DFT results

YSc2SbTe3 [P21/m] by r²SCAN+rVV10 → volume per atom 30 Å³/atom
Nb2Fe3Al [P63/mmc], (11-20) face by r²SCAN → work function φ 4.2 eV
CaIrCu [Imma], compare: mixture by PBEsol against the same mixture relaxed again → PBEsol energy relative to the mixture of competing phases 3 meV/atom
Ni8Ir2Ge [C2/m], (51-1) face by r²SCAN → work function φ 5.1 eV
LaAu4Zn6 [P-6m2], (11-20) surface by r²SCAN → work function φ 4.2 eV
NaTmTe2 [R-3m] by r²SCAN+rVV10 (remark: 4f levels left out) → calculated band gap 1.5 eV
vacancy-ordered double perovskite cesium hexabromohafnate by r²SCAN → bulk modulus K 11 GPa
Sr5Si2N6 [P212121], substitutional sodium on the strontium site by the study of a defect (r²SCAN, against HSE06's band edges, with one trapped carrier's self-interaction removed) → E_f(defect) at EF = (EV + EC)/2 for the most favorable chemical potentials 0.84 eV